Mg4Pd3Au2 in C2/m by r2SCAN -> volume 16.3 Å³/atom
LaY2Mg3Rh2Pt in Amm2 by r2SCAN -> volume 21.4 Å³/atom
K3Cu2RhF9 in P-3m1 by r2SCAN -> volume 13.5 Å³/atom
Cu5Au4 in I4/mmm by r2SCAN -> volume 14.3 Å³/atom